| Formula | Case | Functional | Remark | ΔE_a vs Ta self-diffusion, vacancy hop (barrier difference − binding) [eV] |
|---|---|---|---|---|
| Y on Ta's site in amorphous Ru50Ta50 | mean over sites | RPBE on r²SCAN geometries | the same calculation in r2SCAN missed its lab check; a learned potential made the glass; only 1 site gave a value; sites were chosen for an easy hop of the host's atom | -1.06 |